First-principles data

hexagonal IrZnIn2 (11-20) [P6_3/mmc], 11.1 Å film
functional: r²SCAN+SOC
calculated band gap: 0.00 eV

tetragonal YSc4N5 [I4/m]
functional: DFT (LDA)
calculated band gap: 0.00 eV

Ta11Ru [Immm], (001) surface, 6.9 Å film
functional: DFT (r2SCAN)
calculated band gap: 0.00 eV

tetragonal Mg4GaSn5 (110) [P4/mmm], 9.4 Å film
functional: DFT (r2SCAN)
calculated band gap: 0.00 eV